At the transition-state theory on HSE06-D3(BJ)//r2SCAN+rVV10 level, bis(ethylcyclopentadienyl)ruthenium adsorbed on a full inhibitor layer of butylphosphonic acid (bound by BuPO3H2 + OH* → PC4H10O3* + H2O; 0.7 per nm²) on methylated amorphous SiO₂ as a model for SiOCH, with 2.8 Si–CH₃ nm⁻² and 1.4 OH nm⁻² (1.45 nm² supercell) (remark: not checked against measurements; one patch of a glass that a learned potential made; the slab may have a lower form; with estimated vibrations) shows an Arrhenius activation energy E_a,des for desorption of the intact molecule, T = 250 °C of 0.90 eV, a log10(k_des/s⁻¹) for molecular desorption at 150 °C of 7.5, a log10(k_des/s⁻¹) for molecular desorption at 250 °C of 9.6 and a log10(k_des/s⁻¹) for molecular desorption at 350 °C of 11.0.